Computed values

Task: estimate the LDA result for gallium vanadate (Cmmm, orthorhombic).
Answer: direction-averaged hole mass mh (harmonic mean) 1.714 mₑ

Task: estimate the mBJ result for InGaAlAs3 (P3m1, trigonal).
Answer: direction-averaged hole mass mh (harmonic mean) 0.215 mₑ

Task: estimate the r2SCAN result for LiCuCl2 (R-3m, rhombohedral).
Answer: direction-averaged hole mass mh (harmonic mean) 2.038 mₑ

Q: What does LDA give for scheelite thorium germanate (remark: doubtful)?
A: The direction-averaged hole mass mh (harmonic mean) is 1.679 mₑ.